DFT results

Within r2SCAN, SrCu2Zn2 (space group I4/mmm) is found to have a CIELAB lightness L* of 91, an a* of -3, a b* (CIELAB color) of 10 and a metric chroma C*_ab of 10.

orthorhombic MgAlB₄ (space group Immm, No. 71) was studied in r2SCAN, where its CIELAB lightness L* equals 75, its a* equals -8, its b* (CIELAB color) equals 21 and its metric chroma C*_ab equals 22.

Within r2SCAN, Ga8Ge (space group Fmmm) is found to have a CIELAB lightness L* of 95, an a* of 0.00, a b* (CIELAB color) of 0.00 and a metric chroma C*_ab of 1.

Within r2SCAN, monoclinic La₄Pt₂Ag₅ (space group P2/m, No. 10) is found to have a CIELAB lightness L* of 75, an a* of 3, a b* (CIELAB color) of 8 and a metric chroma C*_ab of 9.

orthorhombic YAu₂In₃ (space group Pmc2₁, No. 26) was studied in r2SCAN, where its CIELAB lightness L* equals 86, its a* equals 0.00, its b* (CIELAB color) equals 1 and its metric chroma C*_ab equals 1.

orthorhombic Ag₇O₈(NO₃) (space group Fmm2, No. 42) was studied in r2SCAN, where its CIELAB lightness L* equals 70, its a* equals -7, its b* (CIELAB color) equals -1 and its metric chroma C*_ab equals 8.

Within r2SCAN, tetragonal Mg₄Sn₅ (space group I4/mmm, No. 139) is found to have a CIELAB lightness L* of 94, an a* of 1, a b* (CIELAB color) of 2 and a metric chroma C*_ab of 2.

Within r2SCAN, ScPdAl3 (space group Pnma) is found to have a CIELAB lightness L* of 77, an a* of 2, a b* (CIELAB color) of -2 and a metric chroma C*_ab of 3.